Simulation summary

| crystal | space group | theory | result |
|---|---|---|---|
| F7GdNa3 | P1, no. 1 | DFT (r2SCAN) | smallest fluorine–fluorine separation d_min 2.03 Å; shortest Gd–F bond length 2.20 Å; shortest Na–F bond length 2.23 Å |
| HfRuRhSn | I-4m2 | DFT (r2SCAN) | shortest Hf–Rh bond length 2.79 Å; shortest Hf–Ru bond length 2.79 Å; shortest Ru–Sn bond length 2.79 Å |
| Br17Cs2La10Os2 | C2/m, no. 12 | r2SCAN+rVV10 | shortest La–Os bond length 2.75 Å; shortest La–Br bond length 3.02 Å; shortest Cs–Br bond length 3.87 Å |
| Ba8As3P2 | P2/m | r2SCAN+rVV10 | shortest Ba–P bond length 3.08 Å; shortest Ba–As bond length 3.16 Å |
| BaF | I-43m | DFT (r2SCAN) | shortest Ba–F bond length 2.61 Å |
| Ba8P4Sb | F-43m, no. 216 | r2SCAN+rVV10 | shortest Ba–P bond length 3.16 Å; shortest Ba–Sb bond length 3.31 Å |
| Ba4PdRh | C2/c, no. 15 | r2SCAN+rVV10 | shortest Ba–Rh bond length 2.82 Å; shortest Ba–Pd bond length 3.08 Å |
| LaYC | C2/m | r2SCAN+rVV10 | shortest Y–C bond length 2.47 Å; shortest La–C bond length 2.62 Å |